gas-phase oxidative addition Rh(C2H4)Cp + SiH2Cl2 → RhH(SiHCl2)(C2H4)Cp / ωB97X-D3(BJ) / Hirshfeld atomic charge on rhodium in reactant 1 0.31 e / length of the silicon–hydrogen bond that reacts in the second reactant 1.47 Å / BO_Mayer(Si–H) of the reacting bond in reactant 2 0.94 / Hirshfeld partial charge on the Si atom of the second reactant 0.35 e